Task: estimate the r2SCAN+rVV10 result for strontium beryllium boride (SrBe2B) (C2/m).
Answer: E_form 0.1 eV per atom

Task: estimate the r²SCAN result for cesium yttrium iron arsenide (CsYFe4As4) (P4/mmm).
Answer: E_form -0.5 eV per atom